Computed values

When the reaction Al-N + H2 → Al-H + H-N of one molecule with one Al-N bond in a-Al3O3N (at a 1.89 Å scissile bond chosen as representative, where the attacked aluminum has 1 O and 3 N ligands and the leaving nitrogen binds 4 Al, its other bonds at 82°, 88° and 114° to this one) is calculated with rev-vdW-DF2 on r2SCAN+rVV10 geometries (remark: not checked against measurements; a learned potential made the glass; the search is unsure in glasses with a metal), the E(pre-reaction complex) − E(empty glass) − E(free molecule) is 2.07 eV.
We ran PBE0-D3(BJ) on r2SCAN+rVV10 geometries on the reaction Sn-O + NH3 → Sn-NH2 + H-O of one molecule with one Sn-O bond in a-ZnSnO3 (for a representative 2.04 Å bond between the Sn under attack (bound to 6 O) and the leaving-group O (bound to 2 Sn and 1 Zn, at 127° and 128° to the bond)) (remark: not checked against measurements; a learned potential made the glass; other bonds change too; the search is unsure in glasses with a metal; includes a lasting rearrangement of the glass) and found that its E(pre-reaction complex) − E(empty glass) − E(free molecule) is 1.17 eV.
When the reaction Si-O + HCl → Si-Cl + H-O of one molecule with one Si-O bond in borophosphosilicate glass (Si28B6P4O75, B:P:Si = 3:2:14) (for one representative 1.61 Å Si–O bond, attacked Si coordinated by 4 O, leaving O by 2 Si, Si–O–Si angle 150°) is calculated with r2SCAN+rVV10 (remark: not checked against measurements; the glass is a bond-switching model), the E(pre-reaction complex) − E(empty glass) − E(free molecule) is -0.39 eV.
We ran PBE0-D3(BJ) on r2SCAN+rVV10 geometries on the reaction Si-O + HBr → Si-Br + H-O of one molecule with one Si-O bond in low-k organosilicate glass (SiCOH) with a 1:3 CH3:Si ratio (Si30C10O55H30 supercell) (for one representative 1.62 Å Si–O bond, attacked Si coordinated by 4 O, leaving O by 2 Si, Si–O–Si angle 137°) (remark: not checked against measurements; the glass is a bond-switching model) and found that its E(pre-reaction complex) − E(empty glass) − E(free molecule) is -0.01 eV.
We ran r2SCAN+rVV10 on the reaction Si-Si + HBr → Si-Br + H-Si of one molecule with one Si-Si bond in a-Si:H supercell of composition H12Si108 (hydrogen atomic fraction 10%) (one site selected for a low TS, d(Si–Si) = 2.33 Å, neighbors: 4 Si (attacked atom), 4 Si (leaving atom), angles to the bond at the leaving atom = 89°, 111°, 134°) (remark: not checked against measurements; a learned potential made the glass; some cells of the glass have a lower form) and found that its E(pre-reaction complex) − E(empty glass) − E(free molecule) is -0.43 eV.
We ran rev-vdW-DF2 on r2SCAN+rVV10 geometries on the reaction Si-H + H2S → Si-SH + H2 of one molecule with one Si-H bond in amorphous hydrogenated silicon carbide (a-SiC:H) containing 42 at.% hydrogen (Si40C44H60 model) (typical Si–H bond of 1.48 Å, attacked Si: 1 H, 1 C, 2 Si, leaving H: 1 Si) (remark: not checked against measurements; the glass is a bond-switching model) and found that its E(pre-reaction complex) − E(empty glass) − E(free molecule) is 0.11 eV.
When the reaction In-O + H2 → In-H + H-O of one molecule with one In-O bond in a-InGaZnO4 (one 2.09 Å bond, chosen for its low-lying saddle point, between the attacked In (bonded to 5 O) and the leaving O (bonded to 1 Zn and 2 In, at 93° and 132° to the bond)) is calculated with PBE0-D3(BJ) on r2SCAN+rVV10 geometries (remark: not checked against measurements; a learned potential made the glass; other bonds change too; the search is unsure in glasses with a metal; includes a lasting rearrangement of the glass), the E(pre-reaction complex) − E(empty glass) − E(free molecule) is 0.32 eV.
We ran r2SCAN+rVV10 on the reaction Si-O + HBr → Si-Br + H-O of one molecule with one Si-O bond in hydrogen-free silicon oxycarbide glass with 9 atomic percent carbon (simulated as Si42C10O64) (attack on Si bonded to 3 O and 1 C, cleaving one typical 1.66 Å bond to O that bridges 2 Si at 129°) (remark: not checked against measurements; the glass is a bond-switching model) and found that its E(pre-reaction complex) − E(empty glass) − E(free molecule) is -0.40 eV.